DFT results

1. Hf2TiCrN4 (I-4m2), (100) surface, 8.8 Å film: PBEsol+DMFT largest lasting moment of a d shell in the paramagnet 3.931 μB, largest instantaneous moment of a d shell 4.055 μB
2. Ag2CrGaF8 (Cmmm), (010) surface, 7.6 Å film: DFT-LDA largest spin moment on one atom 2.972 μB
3. Ag2GaBS4 (I-4, No. 82), (100) face, 11.0 Å slab: DFT (PBEsol) electron affinity 4.81 eV
4. Ba2Pd4AuGe3 (P-4m2): DFT (PBEsol) density of states within about 0.4 eV of the Fermi level 0.530 states/eV per atom